| Crystal | Space group | Theory | Remark | Mean atomic volume [Å3/atom] |
|---|---|---|---|---|
| Mo3 Nb1 | Immm, no. 71 | OFR2 | - | 16 |
| Fe2Pd3Pt3 | Fmmm | GAM | not the ground state | 15 |